First-principles data

Calculations on the neutral OV center in 3C-SiC with three side C atoms under (−1.5, −1.5, +1)% strain with VASP (PBE, k-mesh) yield a zero-phonon line of 0.9542 eV and a Huang-Rhys factor S of 0.600.
Calculations on hBN:C [C_B at (0,-1), (1,-1), (1,1) + C_N at (0,-2), (0,0), (1,0)] with our DFT code (PBE) yield a zero-phonon line of 1.825 eV, a Huang-Rhys factor S of 2.02, a Stark dipole of 12.6 D and a triplet above the ground state of 1.50 eV.
Calculations on NV (charge state −1, cap = Ge, back = C) in zinc-blende SiC with strain components (−2%, −2%, +2%) with VASP (PBE, k-mesh) yield a zero-phonon line of 1.054 eV, a Huang-Rhys factor S of 1.97 and a radiative lifetime of 79.8 ns.